Task: estimate the rev-vdW-DF2 result for a two-dimensional structure of tantalum disulphide.
Answer: work function Φ 6.15 eV

Task: estimate the LDA result for a two-dimensional structure of tantalum(IV) selenide (2L, θ = 0°, Se-over-hollow registry).
Answer: work function Φ 5.68 eV

Q: What does PBE+rVV10L give for a two-dimensional structure of HfSeTe (double layer, interlayer rotation 180°, Te–Te eclipsed across the interface) (remark: doubtful)?
A: The work function Φ is 4.85 eV.

Q: What does r²SCAN give for a two-dimensional structure of Cd2AsBr (bilayer, one layer rotated by 180°, Cd directly above Br) (remark: doubtful)?
A: The work function Φ is 4.58 eV.